Simulation summary

With r²SCAN, we obtain for the magnesium silver antimonide Mg9Ag6Sb8 (F-43m) a density of 5.18 g/cm³, an energy above competing phases of 39 meV/atom and a cohesive energy of 2.60 eV/atom.